DFT results

Q: What does GGA-PBEsol give for a (11-20) film of Co1 Ni2 Pt2 Si4 (with a thickness of about 8 Å)?
A: The vacuum work function is 5.03 eV.

Task: estimate the HSE result for a (101)-oriented surface of Cr4 Ga1 (space group I4/m, no. 87) (7.9 Å thin film).
Answer: vacuum work function 3.66 eV